transition-state theory with Eckart tunneling on PW6B95-D3(BJ)//ωB97X-D3(BJ) run on the gas-phase silylation In(CH3)3 + SiH4 → In(SiH3)(CH3)2 + CH4 (remark: not checked against measurements) finished: log10 of the rate constant in cm³ molecule⁻¹ s⁻¹ (100 °C, high-pressure limit) = -32.8, log10 of the rate constant in cm³ molecule⁻¹ s⁻¹ (200 °C, high-pressure limit) = -28.8, log10 of the rate constant in cm³ molecule⁻¹ s⁻¹ (300 °C, high-pressure limit) = -26.0, log10 of the rate constant in cm³ molecule⁻¹ s⁻¹ (400 °C, high-pressure limit) = -24.0
ωB97M-V//ωB97X-D3(BJ) run on gas-phase dissociation RhCp(C2Me2)⁺ → RhCp⁺ + MeC≡CMe, C2Me2: 2-butyne (remark: not checked against measurements) finished: dissociation energy at 0 K = 1.94 eV
HSE06-D3(BJ)//r2SCAN+rVV10 run on (2×1)-reconstructed Si(100) carrying one Cl on every dimer atom, etch step (*Si)SiCl3 + *Si-Cl → *Si-*Si + SiCl4(g), where the two that stay were already bonded before the step (SiCl4 leaving, with a neighbour's Cl; once the site has reacted with 2 HCl), simulation cell with a 1.18 nm² cross-section parallel to the surface (remark: not checked against measurements; includes the strain of a crowded layer) finished: reaction energy (to the adsorbed products, before desorption) = 0.82 eV
RPBE//r2SCAN+rVV10 run on initially bare NiSi(010), in the setting Pnma, whose b is the shortest axis, after adsorbing 14.2 Br per nm², removal of one surface atom as SiBr4(g), 1.13 nm² cell (remark: not checked against measurements; a rebuilt layer, which a real surface needn't reach; an upper bound; the starting surface has a lower form) finished: removal energy (at the easiest site found, with any ligands taken from the surface) = -1.78 eV
HSE06 on r2SCAN geometries run on amorphous mixed oxide of indium, gallium and zinc in the atomic proportions 5:1:6, Zn atom (bonded to 4 O; 3.82 Å from the defect) at an O vacancy (charge +2; the missing O was bonded to 2 In and 2 Zn; nearest metals Zn at 2.3 Å, In at 2.4 Å, Zn at 2.5 Å, In at 2.6 Å and Zn at 3.0 Å) (remark: such values missed their lab check; a learned potential made the glass) finished: quadrupole coupling C_Q of ⁶⁷Zn = 13.5 MHz
PBE0-D3(BJ)//ωB97X-D3(BJ) run on the gas-phase ion-pair formation e⁻ + AlCl3(py) → AlCl3⁻ + pyridine⁺ + e⁻, py: pyridine (remark: not checked against measurements) finished: thermochemical threshold energy at 0 K = 9.26 eV
harmonic transition-state theory on rev-vdW-DF2 run on cleavage of fluorine from surface-bound PF2, with PF and F both staying adsorbed, on CoSi2(111) terminated by silicon (remark: this method missed its lab check on barriers) finished: log10 of the forward rate constant in s⁻¹ (200 °C) = 7.5, log10 of the forward rate constant in s⁻¹ (300 °C) = 8.5, log10 of the forward rate constant in s⁻¹ (400 °C) = 9.2, log10 of the backward rate constant in s⁻¹ (300 °C, per site at unit coverages) = 1.9
RPBE run on RhSi (P213), jump of one host Si atom into a neighboring Si vacancy, 2.9 Å jump with fractional vector 0.18, 0.32, 0.5 (remark: not checked against measurements) finished: energy barrier = 0.67 eV
r²SCAN run on Ca-substituted polar orthorhombic HfO2 with Ca on 3.12% of cation sites and 1.56% of the O sites vacant to compensate it, (111) thin film under +3% biaxial strain, one quasirandom Hf31CaO63 supercell (remark: not checked against measurements) finished: mean static permittivity (at fixed strain) = 27.5, static permittivity normal to the film (at fixed strain) = 24.8, mean optical permittivity = 4.61, static permittivity along the long axis a (at fixed strain) = 20.8, static permittivity along b (at fixed strain) = 29.2, static permittivity along the polar axis c (at fixed strain) = 32.4
ωB97M-V/SMD//B3LYP-D4 run on the aqueous cleavage of the Si-N bond of Si(OH)3-NHSi(OH)3 (a cluster model of silicon nitride) by water, 3 further explicit waters, in pure water, associative path (remark: this method missed its lab check) finished: electronic energy of the reactant complex relative to the separated reactants = -59.6 kJ/mol, electronic energy of the first transition state relative to the separated reactants (Si-O forms) = -1.6 kJ/mol, electronic energy of the first intermediate relative to the separated reactants (adduct) = -12.4 kJ/mol, electronic energy of the second transition state relative to the separated reactants (2 H transfers) = 6.8 kJ/mol, electronic energy of the second intermediate relative to the separated reactants (adduct) = -49.2 kJ/mol, electronic energy of the third transition state relative to the separated reactants (Si-N breaks) = -42.9 kJ/mol
r2SCAN+rVV10 run on methylated amorphous SiO2 with 2.8 × 10¹⁴ Si-CH3/cm² and 1.4 × 10¹⁴ OH/cm² (SiOCH model), Si2Cl6 adsorbed on a full inhibitor layer of (dimethylamino)trimethylsilane (bound by SiMe3(NMe2) + H* → SiC3H9* + C2H7N; 0.7 per nm²), cell footprint 1.45 nm² (remark: one patch of a glass that a learned potential made; the slab may have a lower form) finished: shortest distance from the molecule's Cl to the surface's H = 2.78 Å, height of the precursor's Si above the undisturbed layer's top heavy atom = 1.1 Å, net Bader charge of the adsorbed molecule = 0.01 e
HSE06 on r2SCAN geometries run on melt-quenched amorphous InGaZnO4 (quench rate 270 K/ps), O atom (bonded to 2 In and 1 Zn; 3.64 Å from the defect) at interstitial H (charge -1; as a hydroxyl; nearest metals Ga at 2.5 Å, Zn at 2.6 Å, Ga at 2.6 Å, In at 2.8 Å and Ga at 3.0 Å) (remark: such values missed their lab check; a learned potential made the glass; metals trap two of the electrons, and in HSE06 such forms are almost never as stable as charge +1; includes a lasting rearrangement of the glass; the sign means little, as η is near 1) finished: quadrupole coupling C_Q of ¹⁷O = -5.59 MHz
PBE0-D3(BJ) on r2SCAN+rVV10 geometries run on Si4O5N2 (amorphous), reaction Si-O + NH3 → Si-NH2 + H-O of one molecule with one Si-O bond, one representative site, d(Si–O) = 1.62 Å, ∠Si–O–Si = 124°, attacked Si bound to 3 O + 1 N, leaving O to 2 Si (remark: a learned potential made the glass) finished: calculated gap of the cell at Γ (before the molecule comes) = 6.73 eV, calculated gap of the cell at Γ (with the molecule beside it, before it reacts) = 6.18 eV
PBEsol run on Sn4Hf5 (P63/mcm), cell and coordinates from the r²SCAN meta-GGA finished: mean Fermi velocity = 4.26 ×10⁵ m/s
r2SCAN with HSE06 band edges run on zinc-blende GeSi (F-43m), K on Si's site (remark: a further charge may be stable) finished: highest stable charge = 1 e, lowest stable charge = -1 e
HISS run on one N atom replacing one O atom in amorphous In-Ga-Zn oxide (In:Ga:Zn atomic ratio 5:1:3), site: O, original coordination: 2 Zn (1.90, 2.10 Å) + 2 In (2.11, 2.15 Å), Fermi level: CBM, reference states: ½N2 and ½O2 (remark: a learned potential made the glass; not checked against measurements, and a related check on crystals missed; one site in one model) finished: formation energy (charge +1) = 5.89 eV, formation energy (charge -1) = 3.88 eV
HSE06 (partly with r2SCAN force constants) + T-matrix and Boltzmann transport run on diamond-cubic Ge (Fd-3m), Se on Ge's site, charge +1, 1 unpaired electron, no free-carrier scattering (remark: the same calculation in r2SCAN missed its lab check on dopants that give free carriers; leaves out scattering by the defect's spin or reorientation; from a small supercell, whose images affect the defect strongly) finished: lattice thermal conductivity at 300 K (1e17 defects/cm³) = 66.4 W/(m K), lattice thermal conductivity at 300 K (1e18 defects/cm³) = 65.7 W/(m K), lattice thermal conductivity at 300 K (1e19 defects/cm³) = 60.2 W/(m K), lattice thermal conductivity at 300 K (1e20 defects/cm³) = 39.6 W/(m K), lattice thermal conductivity at 300 K (1e21 defects/cm³) = 15.2 W/(m K)
PBEsol ΔSCF on r2SCAN+rVV10 geometries run on pristine aluminum (111) substrate, Ga atom (in C2H6Ga; bonded to 2 C, and to 2 Al of the surface) of reacted GaMe3 (split into C2H6Ga (on Al) and CH3 (on Al)), θ = 0.91 nm⁻² (remark: its lab check passed, but had no case like this; its calibration, in a metal, may not carry over; other products may be lower) finished: core-level Ga 2p3/2 binding energy (from the Fermi level, calibrated to one measured line) = 1116.19 eV
rev-vdW-DF2 run on decomposition of SiHOH* into SiOH* and H* over the Mo/Si-terminated (110) facet of MoSi2 in its tetragonal phase finished: Si-H distance in the transition state (breaking bond) = 3.05 Å, magnitude of the transition state's imaginary frequency (rigid slab) = 422 cm-1, net Bader charge on the adsorbate in the transition state = -0.81 e, zero-point correction to the forward barrier = -0.04 eV
r2SCAN-D4//ωB97X-D3(BJ) run on the gas-phase dissociative ionization e⁻ + WCp(CO)(NO) → WCp(CO) + NO⁺ + 2 e⁻ (remark: not checked against measurements; a ground state's spin is unsure) finished: thermochemical threshold energy at 0 K = 13.86 eV
DD-PBE0 run on one Cl atom replacing one O atom in amorphous In-Zn oxide (In:Zn atomic ratio 5:1), average over sites (remark: a learned potential made the glass; not checked against measurements; the sites that gave a value needn't be typical) finished: reaction energy of filling the O vacancy (negative if favourable) (from ½Cl2, charge +2 when empty and +1 when filled, Fermi level at the conduction band minimum) = -1.69 eV, reaction energy of filling the O vacancy (negative if favourable) (from ½Cl2, charge 0 when empty and +1 when filled, Fermi level at the conduction band minimum) = -2.43 eV
r²SCAN run on V_O + S near the interface of a-HfO2 on a-InGaZnO4, 0.8 Å into the a-InGaZnO4 from interface 1 (remark: one site in one model; includes a wider rearrangement of the stack; not checked against measurements) finished: binding energy (positive if bound) relative to a free S atom (charge +1 before and after) = 4.02 eV, binding energy (positive if bound) relative to a free S atom (charge 0 before and after) = 4.47 eV
ωB97M-V/SMD//B3LYP-D4 run on reaction of H3O⁺(aq) with the SiO2 model cluster Si(OH)2F-OSiH3 that hydrolyzes the Si–O bond, extra explicit waters: 3, etchant: 1 M, mechanism: associative (remark: this method missed its lab check; in ωB97M-V/SMD it lies below a neighboring minimum, so is no barrier from that side; probably too high, as the hydronium must stay beside the bond) finished: Gibbs energy of the first transition state relative to the separated reactants (Si-O forms, 25 °C) = 58.6 kJ/mol
transition-state theory on rev-vdW-DF2//r2SCAN+rVV10 run on bare Cu(111), reaction [C4H9S]* + RuCp2 → C5H5* + [C4H9S]Ru(C5H5) (RuCp2 = bis(cyclopentadienyl)ruthenium) at a full inhibitor layer of butanethiol (bound by BuSH → C4H9S* + ½ H2; 6.1 per nm²), 1.48 nm² cell, gas at 10 Pa (remark: not checked against measurements; a surface atom is drawn up, over an unknown barrier; an inhibitor lifts off the surface, over an unknown barrier; from a constrained structure, not a true saddle; its electronic state is in doubt; the final products' energy is unknown; with estimated vibrations) finished: log10 of the net rate per site in s⁻¹, ignoring competing reactions (150 °C) = -57.7, log10 of the net rate per site in s⁻¹, ignoring competing reactions (250 °C) = -46.6, log10 of the net rate per site in s⁻¹, ignoring competing reactions (350 °C) = -39.1